crystal; symmetry; lab value; functional; result
high-temperature clinoenstatite (MgSiO3); C2/c, #15; -; PBEsol; "lattice constant a 10.09 Å; lattice constant b 8.729 Å; lattice constant c 5.321 Å; β of the conventional cell 112.5 °"
trigonal Te; P3221; a = 4.457, c = 5.927 Å (hexagonal); r²SCAN+D3(BJ); "lattice constant a 4.465 Å; lattice constant c 5.939 Å"